{"formula": "hydroxylated (101) face of α-cristobalite (SiO2) bearing 4.9 Q³ silanols per nm²", "case": "etch step (*O)HfF3 + HF(g) → *OH + HfF4(g) (HF breaking the last Hf-O back bond; once the site has reacted with 2 HF; Hf in place of the reacting Si atom; the site also has a dative bond to *OH), in-plane cell area of 1.63 nm²", "xc": "rev-vdW-DF2//r2SCAN+rVV10", "remark": "r2SCAN+rVV10 missed its lab check on barriers; the reference surface relaxed to a lower form", "activation barrier (from the adsorbed state) [eV]": 0.59, "transition-state energy (relative to the separated reactants) [eV]": -0.10, "reverse barrier (from the adsorbed products) [eV]": 0.55, "overall barrier (largest rise from any state to a later one, desorption included) [eV]": 1.37}
{"formula": "Si(100)-(2×1), with one Cl on each dimer atom", "case": "reaction SiH3Cl → SiH3* + Cl* (opening one of the surface's Si-Si bonds), 1.18 nm² cell", "xc": "HSE06-D3(BJ)//r2SCAN+rVV10", "remark": "r2SCAN+rVV10 missed its lab check on barriers", "activation barrier (from the adsorbed state) [eV]": 2.82, "transition-state energy (relative to the separated reactants) [eV]": 2.56}